Relaxed structures from a DFT study of an Al vacancy near the interface of Al2O3 on Al0.25Ga0.75N(0001)

They can include metastable forms and reference structures, such as a clean host or a free molecule. Learned potentials proposed many of the starting structures, and made any amorphous part.

A periodic cell (Al70Ga56H4N75O79, charge +4, net moment 1 μB), relaxed in r2SCAN:
284
Lattice="11.4785 0 0 -0.4415 11.47 0 -0.3357 -0.4538 23.5157" pbc="T T T"
N 5.572 3.186 -0.001
N 2.525 4.026 0.027
N 0.776 10.101 0.037
N 0.338 1.684 0.12
Ga 2.19 2.194 0.095
N 8.721 2.405 0.132
N 10.937 4.806 0.082
N 7.84 5.5 0.058
N 4.711 6.292 0.192
N 6.928 8.592 0.168
N 3.957 9.33 0.182
N 6.548 0.156 0.25
N 1.733 7.091 0.256
N 10.043 7.849 0.308
Ga 2.571 10.587 0.275
N 9.118 10.927 0.31
Al 5.217 1.467 0.674
Ga 10.453 3.037 0.695
Ga 7.34 3.728 0.651
Ga 4.32 4.46 0.694
Ga 1.202 5.258 0.729
Ga 6.545 6.765 0.748
Al 8.277 0.726 0.842
Ga 9.56 6.006 0.776
Al 3.488 7.573 0.791
Ga 0.343 8.345 0.805
Al 5.681 9.847 0.797
Ga 10.937 11.35 0.758
Ga 8.667 9.092 0.861
N 5.274 1.407 2.565
N 8.237 0.685 2.734
N 10.51 2.993 2.671
N 7.365 3.742 2.663
N 4.293 4.477 2.679
N 1.215 5.341 2.716
N 9.606 6.009 2.742
N 6.523 6.803 2.713
N 3.389 7.576 2.701
N 5.667 9.896 2.705
N 10.943 11.392 2.722
N 0.386 8.34 2.762
N 8.728 9.086 2.788
N 2.652 10.986 2.911
N 3.217 0.647 2.976
Al 6.484 0.199 3.323
Ga 8.652 2.492 3.342
Ga 5.602 3.145 3.299
Ga 7.821 5.496 3.35
Ga 4.79 6.278 3.335
Ga 10.929 4.767 3.392
Al 1.665 7.1 3.371
Ga 10.029 7.779 3.381
Ga 6.975 8.565 3.396
Ga 4.069 9.198 3.429
Ga 9.071 10.869 3.394
Ga -0.018 1.627 3.507
Ga 2.611 4.331 3.464
Ga 0.537 10.056 3.517
N 6.512 0.176 5.221
N 0.281 1.721 5.346
N 8.773 2.478 5.29
N 5.63 3.212 5.253
N 2.521 3.979 5.296
N 10.913 4.709 5.334
N 7.796 5.547 5.295
N 4.777 6.306 5.283
N 1.65 7.034 5.256
N 10.023 7.84 5.319
N 6.974 8.567 5.337
N 3.823 9.381 5.29
N 9.168 10.84 5.332
N 0.802 10.121 5.366
N 3.383 0.891 5.601
Ga 8.271 0.686 5.942
Ga 5.215 1.443 5.922
Ga 7.4 3.741 5.922
Ga 4.341 4.497 5.925
Ga 9.577 6.029 5.938
Al 6.52 6.807 5.914
Ga 3.412 7.548 5.948
Al 8.72 9.082 5.948
Ga 5.645 9.883 5.948
Ga 11.352 -0.096 6.047
Ga 2.053 2.223 6.009
Al 10.457 2.991 5.996
Ga 1.177 5.274 5.998
Ga 0.319 8.287 5.986
Al 2.525 10.564 6.004
N 4.255 4.494 7.834
N 6.52 6.806 7.787
N 8.743 9.1 7.825
N 8.274 0.705 7.881
N 5.153 1.446 7.864
N 2.027 2.244 7.949
N 10.479 2.908 7.873
N 7.426 3.698 7.86
N 1.238 5.231 7.933
N 9.605 6.013 7.862
N 3.421 7.62 7.869
N 0.334 8.312 7.901
N 5.571 9.874 7.866
N 2.546 10.583 7.867
N -0.072 -0.05 7.953
Ga 4.755 6.3 8.439
Ga 6.494 0.19 8.53
Ga 3.382 0.923 8.538
Al 8.728 2.448 8.491
Ga 5.622 3.239 8.467
Al 2.561 3.982 8.519
Ga 10.887 4.727 8.543
Ga 7.825 5.523 8.485
Ga 1.669 7.056 8.547
Ga 10.037 7.79 8.538
Ga 6.955 8.61 8.461
Al 3.854 9.366 8.511
Ga 9.168 10.88 8.541
Al 0.305 1.696 8.594
Ga 0.785 10.084 8.595
N 4.758 6.281 10.339
N 8.766 2.464 10.361
N 5.597 3.273 10.384
N 2.645 3.985 10.406
N 7.804 5.536 10.418
N 6.931 8.694 10.378
N 3.847 9.411 10.385
N 6.449 0.206 10.472
N 3.355 0.894 10.488
N 0.29 1.685 10.515
N 10.868 4.699 10.491
N 1.683 7.032 10.495
N 10.051 7.762 10.465
N 0.835 10.046 10.529
N 9.2 10.887 10.466
Ga 7.4 3.719 10.94
Ga 1.227 5.204 10.921
Al 4.378 4.565 11.007
Ga 6.495 6.859 10.978
Ga 3.486 7.595 11.004
Ga 8.735 9.109 11.026
Al 5.592 9.904 11.004
Ga 8.264 0.686 11.097
Ga 5.113 1.518 11.052
Ga 2.074 2.233 11.095
Al 10.446 2.933 11.073
Al 2.545 10.602 11.134
Ga -0.076 -0.177 11.221
Ga 9.529 6.012 11.193
Ga 0.326 8.257 11.176
H 8.281 0.674 12.627
O 1.165 5 12.739
O 6.598 7.34 12.734
O 5.345 9.899 12.733
O 7.342 3.371 12.762
O 4.755 4.776 12.751
O 3.867 7.465 12.793
O 9.066 8.965 12.836
O 4.728 2.038 12.853
O 10.404 2.987 12.887
O 2.593 10.803 12.917
O 1.861 2.43 13
O 8.999 6.107 13.008
O -0.249 10.742 13.009
O 0.23 7.884 13.058
Al 5.695 3.4 13.63
Al 8.155 7.649 13.569
Al 0.509 3.574 13.686
Al 5.319 8.282 13.701
Al 8.764 2.856 13.767
Al 3.985 6.019 13.823
Al 0.838 6.386 13.799
Al 4.177 10.732 13.823
Al 3.313 2.184 13.994
Al 10.574 9.202 13.961
Al 1.147 11.172 14.201
O 8.696 1.285 14.632
O -0.363 5.367 14.614
O 2.4 6.176 14.677
O 5.545 0.4 14.808
O 4.134 3.574 14.832
Al 9.333 5.702 14.788
O 6.961 8.562 14.762
O 4.227 9.298 14.845
O 5.098 6.771 14.936
O 3.092 0.714 15.012
O 9.599 7.598 14.987
O 0.444 0.808 15.085
O 6.684 2.918 15.089
O 9.039 3.954 15.074
O 0.767 9.655 15.12
O 9.482 10.193 15.135
Al 10.168 0.448 15.274
Al 7.043 1.091 15.429
O 0.858 3.368 15.419
O 7.533 5.857 15.523
Al 7.996 9.556 15.844
Al 6.514 7.235 16.01
Al 7.501 4.144 16.176
Al 4.509 0.761 16.333
Al -0.123 4.752 16.34
Al 2.341 6.35 16.438
O 7.269 11.027 16.409
Al 4.031 9.02 16.522
Al 0.549 1.947 16.554
Al 4.349 3.879 16.568
O 10.315 1.282 16.806
O 9.744 5.702 16.846
O 2.522 8.096 16.777
Al 1.002 9.12 16.762
O 0.733 6.14 16.924
Al 9.648 7.484 16.88
O 6.131 1.347 17.035
O 7.994 8.187 16.994
O 3.807 2.287 17.114
O 5.923 4.439 17.213
O 5.313 7.965 17.222
O 3.248 5.103 17.319
O 10.825 8.772 17.291
O 3.947 10.65 17.278
O -0.206 3.426 17.57
O 8.473 3.711 17.678
Al 7.153 0.305 17.921
O 1.522 1.386 18.04
Al 9.585 2.387 17.955
O 1.594 9.831 18.359
Al 9.068 5.258 18.549
O 8.465 1.114 18.669
Al 3.25 2.245 18.773
O 9.731 7.144 18.891
Al 5.091 7.577 18.924
Al 10.257 9.189 18.942
Al 5.893 4.544 19.014
Al 1.5 -0.072 19.071
Al 4.104 10.564 19.141
O 5.904 10.696 19.064
Al 2.937 5.264 19.208
O 8.689 10.03 19.227
O -0.631 10.911 19.181
Al 0.252 3.344 19.329
O 2.115 3.604 19.343
O 4.666 5.923 19.305
O 3.764 8.72 19.341
O 1.688 6.584 19.358
Al 9.838 0.382 19.542
O 3.432 0.537 19.454
O 10.536 2.055 19.486
O 4.783 3.195 19.531
O 10.623 4.84 19.542
Al 1.948 8.378 19.488
O 7.515 5.134 19.57
Al -0.173 6.581 19.669
Al 7.107 9.6 19.692
O 6.514 8 19.799
O 0.126 8.454 19.939
O 1.596 -0.32 21.004
O 6.697 1.952 21.218
O 0.501 3.483 21.23
O 3.035 5.129 21.16
O 4.033 10.541 21.158
O 9.314 0.531 21.295
O 2.04 8.628 21.343
Al 3.249 0.384 21.356
O 3.377 2.21 21.424
Al 5.238 2.857 21.375
O 5.795 4.663 21.432
Al 2.232 3.616 21.518
O 8.909 3.763 21.464
Al 7.583 5.045 21.473
O 10.858 6.308 21.46
Al 0.427 9.521 21.508
O 7.224 9.676 21.479
Al 10.565 4.481 21.633
O 8.035 6.831 21.601
O 4.864 7.54 21.601
O 10.024 9.201 21.624
Al 8.326 2.03 21.726
Al 6.652 7.984 21.718
Al 3.721 8.894 21.736
Al 4.491 5.811 21.825
Al 9.64 7.455 21.982
Al 8.734 10.393 21.99
H -0.18 1.166 22.624
H 6.258 -0.327 22.74
H 1.356 6.662 22.749
N 3.189 0.429 23.432

A periodic cell (Al70Ga56H4N75O79, charge +2, net moment 1 μB), relaxed in r2SCAN:
284
Lattice="11.4785 0 0 -0.4415 11.47 0 -0.3357 -0.4538 23.5157" pbc="T T T"
N 8.713 2.41 0.135
N 2.52 4.033 0.057
N 10.934 4.812 0.088
N 7.835 5.508 0.058
N 0.791 10.11 0.058
N 0.333 1.693 0.156
N 4.703 6.301 0.198
N 6.92 8.6 0.179
N 3.941 9.346 0.23
N 6.544 0.16 0.255
N 1.728 7.097 0.265
N 10.039 7.858 0.317
N 9.117 10.934 0.32
Ga 2.18 2.206 0.354
Ga 2.568 10.632 0.492
Al 5.214 1.478 0.699
Ga 10.446 3.04 0.723
Ga 7.336 3.734 0.672
Ga 4.321 4.467 0.729
Ga 1.195 5.269 0.765
Ga 9.555 6.013 0.789
Ga 6.536 6.771 0.767
Al 3.48 7.579 0.82
Ga 0.344 8.356 0.827
Al 5.675 9.855 0.828
Ga 10.939 11.355 0.787
Al 8.272 0.731 0.86
Ga 8.663 9.103 0.881
N 5.311 1.417 2.565
N 8.248 0.684 2.742
N 10.494 2.994 2.681
N 7.373 3.745 2.671
N 4.269 4.467 2.694
N 1.211 5.337 2.728
N 9.597 6.024 2.747
N 6.505 6.803 2.725
N 3.384 7.577 2.717
N 5.66 9.899 2.723
N 10.968 11.413 2.736
N 0.393 8.335 2.777
N 8.729 9.104 2.802
N 2.624 10.881 2.811
N 3.201 0.542 3.128
Al 6.49 0.206 3.333
Ga 8.684 2.486 3.348
Ga 5.599 3.145 3.306
Ga 4.753 6.259 3.347
Ga 0.242 1.724 3.417
Ga 2.528 4.096 3.386
Ga 10.924 4.767 3.382
Ga 7.814 5.5 3.355
Al 1.671 7.07 3.383
Ga 10.036 7.795 3.386
Ga 6.966 8.573 3.404
Ga 4.02 9.24 3.428
Ga 9.12 10.905 3.401
Ga 0.6 10.076 3.499
N 6.514 0.173 5.228
N 0.291 1.724 5.323
N 8.77 2.478 5.298
N 5.626 3.205 5.258
N 2.522 3.967 5.287
N 10.911 4.708 5.33
N 7.795 5.544 5.302
N 4.777 6.305 5.293
N 1.65 7.03 5.267
N 10.024 7.837 5.325
N 6.977 8.563 5.345
N 3.826 9.376 5.303
N 9.168 10.84 5.339
N 3.374 0.856 5.395
N 0.807 10.116 5.365
Ga 8.266 0.686 5.933
Ga 5.139 1.414 5.877
Ga 7.39 3.728 5.915
Ga 4.321 4.488 5.897
Ga 9.582 6.022 5.93
Al 6.517 6.802 5.911
Ga 3.412 7.555 5.941
Al 8.723 9.085 5.941
Ga 5.639 9.883 5.939
Ga 11.365 -0.078 6.006
Ga 2.104 2.163 5.95
Al 10.476 2.972 5.965
Ga 1.195 5.25 5.97
Ga 0.327 8.297 5.974
Al 2.539 10.619 5.975
N 5.156 1.441 7.846
N 4.256 4.489 7.824
N 6.521 6.804 7.789
N 8.744 9.096 7.825
N -0.068 -0.053 7.935
N 8.277 0.702 7.881
N 2.039 2.23 7.927
N 10.485 2.903 7.859
N 7.428 3.696 7.861
N 1.24 5.223 7.924
N 9.606 6.009 7.861
N 3.423 7.614 7.872
N 0.334 8.307 7.899
N 5.574 9.87 7.867
N 2.549 10.576 7.856
Ga 5.619 3.224 8.442
Ga 4.752 6.289 8.424
Ga 6.49 0.195 8.51
Ga 3.389 0.917 8.502
Al 8.735 2.446 8.472
Al 2.562 3.964 8.49
Ga 10.893 4.718 8.52
Ga 7.826 5.517 8.472
Ga 1.67 7.046 8.528
Ga 10.041 7.787 8.524
Ga 6.954 8.611 8.451
Al 3.849 9.366 8.496
Ga 9.178 10.882 8.519
Al 0.321 1.692 8.561
Ga 0.796 10.085 8.569
N 4.76 6.276 10.334
N 8.77 2.463 10.351
N 5.598 3.27 10.374
N 2.647 3.98 10.393
N 7.805 5.533 10.415
N 6.933 8.691 10.376
N 3.85 9.407 10.381
N 6.454 0.202 10.465
N 3.36 0.888 10.476
N 0.294 1.681 10.499
N 10.87 4.695 10.481
N 1.685 7.027 10.489
N 10.053 7.757 10.46
N 0.839 10.043 10.518
N 9.205 10.883 10.455
Ga 7.399 3.712 10.922
Ga 1.229 5.196 10.902
Ga 5.115 1.513 11.03
Al 4.378 4.559 10.991
Ga 6.496 6.858 10.966
Ga 3.489 7.592 10.988
Ga 8.739 9.107 11.01
Al 5.593 9.904 10.993
Ga 8.269 0.683 11.078
Ga 2.079 2.226 11.068
Al 10.45 2.928 11.054
Al 2.547 10.601 11.119
Ga -0.071 -0.181 11.2
Ga 9.531 6.007 11.178
Ga 0.33 8.255 11.158
H 8.299 0.684 12.61
O 4.747 4.769 12.744
O 1.161 4.994 12.729
O 6.596 7.336 12.729
O 5.345 9.898 12.73
O 4.733 2.031 12.848
O 7.342 3.37 12.754
O 3.868 7.468 12.785
O 9.064 8.965 12.828
O 10.407 2.981 12.877
O 2.594 10.798 12.912
O 1.866 2.424 12.988
O 9.001 6.108 13.005
O -0.249 10.739 12.999
O 0.23 7.883 13.052
Al 5.694 3.395 13.621
Al 8.155 7.648 13.558
Al 0.516 3.562 13.67
Al 5.319 8.282 13.694
Al 8.765 2.855 13.753
Al 3.985 6.021 13.811
Al 0.835 6.381 13.787
Al 4.177 10.732 13.819
Al 10.573 9.202 13.948
Al 3.318 2.179 13.983
Al 1.145 11.17 14.189
O 8.692 1.287 14.629
O -0.365 5.37 14.609
O 2.4 6.173 14.665
O 5.544 0.4 14.809
O 4.135 3.564 14.833
Al 9.332 5.705 14.786
O 6.962 8.56 14.757
O 5.097 6.768 14.928
O 4.234 9.301 14.851
O 3.092 0.713 15.006
O 9.596 7.602 14.986
O 0.442 0.81 15.07
O 6.68 2.919 15.086
O 9.033 3.954 15.062
O 0.762 9.659 15.119
O 9.479 10.195 15.126
Al 10.168 0.45 15.264
Al 7.042 1.092 15.429
O 0.856 3.366 15.407
O 7.529 5.856 15.523
Al 7.997 9.552 15.84
Al 6.511 7.235 16.006
Al 7.499 4.143 16.175
Al 4.506 0.764 16.337
Al -0.121 4.752 16.333
Al 2.346 6.354 16.428
O 7.265 11.02 16.408
Al 0.552 1.943 16.549
Al 4.03 9.03 16.534
Al 4.349 3.878 16.571
O 10.314 1.285 16.793
O 9.744 5.702 16.837
O 2.518 8.102 16.755
Al 0.998 9.124 16.763
O 0.737 6.141 16.909
Al 9.647 7.484 16.887
O 6.137 1.348 17.034
O 7.99 8.183 16.988
O 3.811 2.285 17.121
O 5.925 4.439 17.218
O 5.312 7.964 17.218
O 3.256 5.114 17.306
O 10.819 8.779 17.291
O 3.946 10.662 17.285
O -0.208 3.424 17.559
O 8.477 3.71 17.672
Al 7.154 0.302 17.924
Al 9.595 2.389 17.949
O 1.519 1.364 18.015
O 1.581 9.827 18.358
Al 9.07 5.259 18.55
O 8.473 1.114 18.657
Al 3.254 2.249 18.788
O 9.729 7.146 18.88
Al 5.076 7.588 18.928
Al 5.887 4.555 19.029
Al 10.263 9.199 18.951
Al 1.503 -0.073 19.078
O 5.899 10.707 19.076
Al 2.928 5.251 19.218
O 8.683 10.028 19.222
Al 4.091 10.571 19.168
O -0.637 10.921 19.171
Al 0.259 3.361 19.329
O 2.105 3.605 19.284
O 4.653 5.932 19.304
O 3.751 8.734 19.297
O 1.684 6.582 19.358
Al 9.838 0.391 19.55
O 3.414 0.539 19.468
O 10.543 2.063 19.482
O 4.779 3.205 19.527
O 10.626 4.849 19.523
Al 1.946 8.38 19.505
O 7.518 5.141 19.568
Al -0.179 6.587 19.678
Al 7.104 9.607 19.707
O 6.496 8.012 19.807
O 0.122 8.456 19.948
O 1.582 -0.325 21.008
O 6.699 1.981 21.204
O 0.512 3.51 21.222
O 3.032 5.098 21.165
O 4.002 10.542 21.178
O 9.3 0.537 21.291
O 2.041 8.611 21.346
Al 3.213 0.393 21.42
O 3.385 2.217 21.42
Al 5.229 2.866 21.393
O 5.788 4.685 21.421
O 8.911 3.773 21.462
Al 7.579 5.056 21.488
O 10.837 6.31 21.458
O 7.229 9.681 21.488
Al 2.228 3.597 21.619
O 8.024 6.847 21.602
O 4.834 7.562 21.609
O 10.026 9.21 21.632
Al 0.447 9.523 21.56
Al 8.32 2.042 21.742
Al 10.568 4.483 21.662
Al 6.634 7.995 21.737
Al 4.473 5.822 21.837
Al 3.689 8.919 21.829
Al 9.631 7.466 21.997
Al 8.738 10.403 22.007
H -0.098 1.195 22.65
H 6.256 -0.332 22.747
H 1.356 6.667 22.758
N 3.169 0.452 23.479
N 5.234 2.744 23.51

A periodic cell (Al70Ga56H4N75O79, charge +1, net moment 2 μB), relaxed in r2SCAN:
284
Lattice="11.4785 0 0 -0.4415 11.47 0 -0.3357 -0.4538 23.5157" pbc="T T T"
N 3.492 0.892 0.01
N 5.581 3.196 0.008
N 0.793 10.093 0.042
N 8.718 2.4 0.142
N 2.53 4.014 0.093
N 10.947 4.798 0.105
N 7.843 5.5 0.062
N 0.343 1.68 0.162
N 4.712 6.293 0.197
N 6.922 8.592 0.182
N 3.955 9.329 0.232
N 6.547 0.154 0.272
N 1.735 7.089 0.274
N 10.04 7.846 0.322
N 9.114 10.92 0.323
Al 5.197 1.466 0.631
Ga 2.174 2.187 0.642
Ga 10.47 3.011 0.73
Ga 7.35 3.726 0.667
Ga 4.319 4.467 0.745
Ga 2.566 10.622 0.692
Ga 1.217 5.26 0.786
Ga 9.57 6.002 0.798
Ga 6.539 6.764 0.77
Al 3.488 7.577 0.832
Ga 0.351 8.356 0.839
Al 5.667 9.837 0.841
Ga 10.954 11.341 0.788
Al 8.283 0.719 0.863
Ga 8.666 9.092 0.89
N 5.434 1.472 2.554
N 1.942 2.36 2.583
N 2.482 10.41 2.624
N 8.247 0.68 2.75
N 10.499 2.976 2.695
N 7.4 3.736 2.677
N 4.309 4.493 2.716
N 1.228 5.322 2.749
N 6.52 6.797 2.732
N 3.399 7.55 2.728
N 5.661 9.888 2.739
N 10.938 11.372 2.743
N 9.608 6.013 2.757
N 0.378 8.304 2.788
N 8.719 9.088 2.812
Ga 8.72 2.477 3.35
Ga 5.639 3.237 3.332
Al 6.54 0.143 3.36
Ga 0.309 1.682 3.376
Ga 2.552 4.027 3.358
Ga 10.944 4.751 3.376
Ga 7.833 5.509 3.356
Ga 4.757 6.283 3.35
Al 1.677 7.056 3.373
Ga 10.055 7.8 3.381
Ga 6.955 8.569 3.405
Ga 3.907 9.333 3.369
Ga 0.75 10.108 3.421
Ga 9.158 10.88 3.392
N 6.52 0.169 5.245
N 0.299 1.718 5.32
N 8.775 2.473 5.309
N 5.641 3.218 5.278
N 2.538 3.981 5.298
N 10.923 4.703 5.338
N 7.807 5.544 5.31
N 4.792 6.307 5.308
N 1.66 7.038 5.272
N 10.026 7.835 5.332
N 3.839 9.378 5.305
N 9.17 10.835 5.345
N 6.983 8.56 5.356
N 0.811 10.121 5.351
N 3.395 0.892 5.584
Ga 8.291 0.678 5.936
Ga 5.221 1.442 5.919
Ga 7.418 3.738 5.924
Ga 4.315 4.505 5.906
Ga 9.6 6.023 5.926
Al 6.527 6.803 5.915
Ga 3.426 7.564 5.926
Ga 0.332 8.312 5.948
Al 8.729 9.082 5.938
Ga 5.631 9.86 5.935
Ga 11.38 -0.085 5.984
Ga 2.049 2.233 5.983
Al 10.489 2.962 5.956
Ga 1.21 5.262 5.958
Al 2.528 10.559 5.969
N 4.266 4.493 7.839
N 6.532 6.804 7.799
N 8.751 9.096 7.83
N -0.062 -0.052 7.932
N 8.283 0.703 7.889
N 5.165 1.445 7.87
N 10.492 2.902 7.862
N 7.436 3.698 7.872
N 1.249 5.226 7.928
N 9.615 6.009 7.865
N 3.431 7.619 7.872
N 0.342 8.312 7.891
N 5.582 9.872 7.873
N 2.559 10.588 7.857
N 2.043 2.237 7.951
Ga 4.759 6.297 8.427
Ga 6.505 0.185 8.52
Ga 3.389 0.92 8.521
Al 8.745 2.447 8.475
Ga 5.629 3.241 8.456
Al 2.57 3.977 8.5
Ga 10.903 4.718 8.517
Ga 7.839 5.522 8.478
Ga 1.676 7.052 8.519
Ga 10.052 7.788 8.518
Ga 6.963 8.612 8.454
Al 3.86 9.366 8.495
Ga 9.189 10.879 8.516
Al 0.317 1.688 8.566
Ga 0.793 10.087 8.562
N 4.767 6.278 10.341
N 8.776 2.463 10.356
N 5.604 3.27 10.385
N 2.654 3.982 10.402
N 7.811 5.534 10.422
N 6.938 8.694 10.383
N 3.855 9.41 10.382
N 6.459 0.203 10.474
N 3.365 0.889 10.487
N 0.299 1.68 10.507
N 10.875 4.695 10.484
N 1.692 7.03 10.487
N 10.06 7.757 10.46
N 0.845 10.043 10.516
N 9.211 10.882 10.457
Ga 7.407 3.714 10.929
Ga 1.233 5.201 10.902
Ga 5.121 1.513 11.042
Al 4.384 4.563 10.999
Ga 6.502 6.861 10.971
Ga 3.493 7.594 10.99
Ga 8.745 9.104 11.014
Al 5.597 9.904 11.004
Ga 8.278 0.683 11.081
Ga 2.082 2.229 11.079
Al 10.456 2.93 11.06
Al 2.551 10.598 11.123
Ga -0.066 -0.184 11.203
Ga 9.539 6.008 11.184
Ga 0.336 8.254 11.159
H 8.307 0.682 12.613
O 1.17 4.995 12.728
O 6.601 7.339 12.734
O 5.341 9.903 12.74
O 7.341 3.364 12.758
O 4.752 4.768 12.752
O 3.874 7.473 12.788
O 9.069 8.958 12.832
O 4.733 2.028 12.855
O 10.408 2.979 12.88
O 2.592 10.785 12.915
O 1.869 2.427 12.994
O 9.006 6.104 13.011
O -0.247 10.729 13
O 0.236 7.876 13.054
Al 5.695 3.391 13.632
Al 8.159 7.642 13.567
Al 0.513 3.572 13.68
Al 5.324 8.287 13.706
Al 8.765 2.849 13.759
Al 3.992 6.026 13.814
Al 0.842 6.377 13.793
Al 4.17 10.734 13.838
Al 3.317 2.175 13.994
Al 10.576 9.189 13.96
Al 1.144 11.159 14.194
O 8.694 1.279 14.629
O -0.358 5.346 14.6
O 2.409 6.171 14.663
O 5.551 0.4 14.819
O 4.144 3.555 14.84
Al 9.339 5.7 14.799
O 6.968 8.56 14.762
O 5.105 6.77 14.928
O 4.242 9.303 14.869
O 3.101 0.695 15
O 9.61 7.598 14.989
O 0.444 0.803 15.068
O 6.689 2.914 15.09
O 9.035 3.949 15.064
O 0.755 9.649 15.123
O 9.478 10.191 15.128
Al 10.171 0.444 15.267
Al 7.048 1.087 15.442
O 0.87 3.356 15.41
O 7.531 5.852 15.521
Al 8.002 9.547 15.852
Al 6.515 7.232 16.016
Al 7.502 4.14 16.183
Al -0.111 4.744 16.337
Al 4.515 0.759 16.353
Al 2.356 6.356 16.43
O 7.268 11.016 16.419
Al 0.556 1.932 16.557
Al 4.352 3.873 16.582
Al 4.033 9.032 16.558
O 2.52 8.103 16.746
O 10.314 1.282 16.791
O 9.751 5.694 16.824
Al 0.995 9.118 16.774
O 0.738 6.15 16.884
Al 9.655 7.476 16.904
O 6.148 1.347 17.043
O 7.993 8.169 16.986
O 3.815 2.276 17.122
O 5.931 4.434 17.223
O 5.316 7.954 17.224
O 3.265 5.117 17.298
O 10.813 8.781 17.299
O 3.952 10.665 17.298
O -0.206 3.415 17.556
O 8.486 3.706 17.672
Al 7.159 0.299 17.939
O 1.52 1.335 18
Al 9.607 2.388 17.956
O 1.576 9.815 18.363
Al 9.078 5.253 18.555
O 8.482 1.116 18.66
Al 3.251 2.236 18.793
O 9.729 7.127 18.869
Al 5.072 7.585 18.942
Al 5.89 4.553 19.041
Al 10.27 9.204 18.971
Al 1.513 -0.082 19.095
O 5.899 10.71 19.091
O 2.103 3.595 19.226
Al 2.926 5.228 19.236
O 8.679 10.025 19.209
Al 4.085 10.574 19.204
O -0.635 10.921 19.177
Al 0.273 3.364 19.337
O 4.65 5.924 19.304
O 3.748 8.734 19.273
O 1.686 6.567 19.356
O 3.401 0.533 19.475
O 10.556 2.061 19.485
O 4.784 3.197 19.519
O 10.637 4.845 19.508
Al 1.948 8.37 19.517
Al 9.844 0.391 19.559
O 7.525 5.132 19.569
Al -0.178 6.579 19.69
Al 7.105 9.605 19.716
O 6.502 8.008 19.803
O 0.121 8.438 19.951
O 1.577 -0.34 21.014
O 6.704 1.984 21.209
O 0.536 3.521 21.218
O 3.04 5.052 21.166
O 3.986 10.537 21.189
O 9.291 0.526 21.29
O 2.047 8.591 21.341
O 3.402 2.206 21.429
Al 5.223 2.859 21.382
O 5.792 4.679 21.413
Al 3.183 0.381 21.5
O 8.923 3.766 21.467
Al 7.586 5.048 21.496
O 10.825 6.294 21.46
O 7.224 9.677 21.492
O 8.019 6.84 21.603
O 4.827 7.556 21.592
O 10.012 9.194 21.613
Al 0.464 9.514 21.602
Al 2.234 3.565 21.72
Al 10.584 4.468 21.693
Al 6.626 7.989 21.744
Al 8.325 2.035 21.752
Al 4.468 5.814 21.839
Al 3.676 8.919 21.876
Al 9.627 7.458 22.007
Al 8.74 10.392 22.016
H -0.029 1.193 22.656
H 6.268 -0.352 22.764
H 1.364 6.66 22.768
